Simulation summary

| formula | space group | system | theory | formation energy (EF = Eg/2) [eV] |
|---|---|---|---|---|
| monoclinic MgSrB2O5 | P21/c, No. 14 | B vacancy defect (VB), 4e site at (0.18, 0.09, 0.43), most favorable growth conditions for the defect | r2SCAN with HSE06 band edges | 3.34 |
| orthorhombic BeSiN2 | - | N self-interstitial (N_i), in the growth limit that most favours this defect | r2SCAN with HSE06 band edges | 6.84 |